Simulation summary

crystal	space group	theory	calculated band gap [eV]
La$_6$Mg$_{22}$Al	Fm$\bar{3}$m	r2SCAN meta-GGA	0.0